Simulation summary

The band of the Si-O stretch of OH bonded to Si (mixed with the bend of OH bonded to Si; motion of the slab's own bonds; 7 modes per cell) at the reacting site before the step O-H* + Si(nPr)(OMe)3 → O-Si(OMe)3* + C3H8 on alpha-cristobalite SiO₂ (101) surface carrying 4.9 × 10¹⁴ single silanols/cm² (supercell cross-section 1.6 nm²) was studied in PBEsol (remark: such values missed their lab check in r2SCAN+rVV10), where its harmonic band position averaged over modes with intensities as weights equals 907 1/cm.